Computed values

At the r2SCAN+D3(BJ) level, FeAs$_{2}$O in No. 26 shows a harmonic average of the effective mass of holes over crystal directions of 4.104 m_e and a largest atomic spin magnetic moment of 3.181 μB.